DFT results

Ba4Al3Ge5 (P-6m2, hexagonal), (0001) surface plane, Ba termination above AlGe and Ba; DFT-r2SCAN; workfunction: 2.65 eV
Ca2V2O7 (C2/m, monoclinic), calcium interstitial (Ca_i); r2SCAN with HSE06 band edges; zero-phonon energy for hole capture at a centre of charge +1: 3.55 eV; relaxation energy for hole capture in charge state +1: 1.28 eV; peak photon energy emitted if hole capture by the +1 charge state is radiative: 2.27 eV; 300 K emission peak width (FWHM) for capture of a VBM hole by the +1 charge state: 0.75 eV
ScB9N (R-3m, rhombohedral), dilute hafnium replacing scandium (HfSc); DFT-r2SCAN; solution energy at the solubility limit: 1.40 eV; relaxation volume ΔV_rel: -0.3 Å³ per solute atom
Ge3N4 (P31c, trigonal), antimony replacing germanium (SbGe), equilibrated with the material's decomposition phases, lattice site 6c (0.08, 0.51, 0); r2SCAN with HSE06 band edges; formation energy ΔEf with the Fermi level at the center of the bandgap: 2.33 eV
zircon-type ZrSiO4, diffusion of interstitial platinum, charge state 0; DFT-r2SCAN; migration barrier height along [0 0 1]: 0.75 eV; three-dimensional diffusion barrier (upper limit): 2.66 eV
rutile SnO2 (P42/mnm, tetragonal), indium–aluminum complex (InSn–AlSn); DFT-HSE06; Eb for EF at midgap (positive = bound): -0.32 eV; Eb for EF at the CBM (positive = bound): -0.33 eV; Eb for neutral defects (positive = bound): 0.61 eV
C28H16Cu2FeN12 (P-1, triclinic), self-trapped hole; r2SCAN+rVV10; trapping energy: 0.03 eV
Ta3N5 (Cmcm, orthorhombic), (001) surface plane, a half layer of TaN termination above N, from the bulk band edges; DFT-r2SCAN; EA: 3.86 eV
wurtzite GaN (P63mc, hexagonal), nitrogen–manganese complex (N_i–Mn_Ga); DFT-HSE06 (remark: shallow levels aren't counted); maximum stable defect charge q: 2 e; minimum stable charge: -1 e
wurtzite AlN (P63mc, hexagonal), zinc–magnesium complex (ZnAl–MgAl); DFT-r2SCAN; energy of the lowest-lying structure found with net charge -2 and pair distance 4.37 Å, referenced to the closest pair: -0.27 eV
LaCuOTe (P4/nmm, tetragonal), (101) surface plane, La termination above CuO, from the bulk band edges; DFT-r2SCAN; VBM depth below vacuum: 2.81 eV
Al4B6O15 (R3, rhombohedral), (10-10) surface plane, 2 O termination above B3O3 (out of B4O4), Al, B, O, 2 O (out of BO2) and O and, on the other side, O termination above B (out of BO2), O, BO (out of B4O4) and O; DFT-r2SCAN; average surface energy: 1.28 J/m2; ESS − EV (filled surface states): 1.49 eV; lowest empty surface level below the bottom of the conduction band: 0.69 eV; half the trace of the mean surface stress tensor (tensile positive): -0.8 N/m
TaCo2B (P21/c, monoclinic), (011) surface plane, B termination above Co; DFT-r2SCAN; average surface stress (fxx + fyy)/2 (positive in tension): 2.5 N/m
AgCu2TaSe4 (P-42m, tetragonal), selenium interstitial (Se_i); DFT-HSE06; (0/+) level relative to the valence band maximum: 0.15 eV; (0/+) level's depth below the conduction band minimum: 2.16 eV
Ni3(O2)4 (R-3, rhombohedral), (11-20) surface plane, O termination above Ni (out of Ni2O2) and O; DFT-r2SCAN; workfunction: 5.60 eV
Ca6Au5Ge (Cmmm, orthorhombic), neutral germanium monovacancy (VGe), germanium-rich environment; DFT-r2SCAN; ΔEf: 1.03 eV